{"compound": "monoclinic barium cadmium neptunium oxide (Ba2CdNpO6)", "space_group": "P2_1/c", "method": "r2SCAN", "effective mass of electrons at an angle of 5° to the crystallographic a axis [m_e]": 11, "b-axis electron effective mass [m_e]": 14, "electron effective mass at 5° from c* [m_e]": 30}
{"compound": "orthorhombic barium bismuth oxide (Ba3Bi2O)", "space_group": "Cmcm", "method": "r2SCAN+rVV10", "width of the energy range where the principal components of Re ε differ in sign [eV]": 1.58, "average imaginary part of the interband relative permittivity (800–2500 nm)": 3.7}